Computed values

When RuCpEt(CO)2 adsorbed on W(110), with half a layer of O in threefold hollows (2×1) (molecular adsorption, coverage 0.88 nm⁻²) is calculated with r²SCAN+rVV10, the closest bonding distance of adsorbate C to surface W is 2.26 Å, the closest bonding distance of adsorbate O to surface W is 2.17 Å, the largest change in C–O bond distance upon adsorption is 0.159 Å, the largest change in Ru–C bond distance upon adsorption is 0.063 Å and the largest C-C bond length change upon adsorption is -0.019 Å.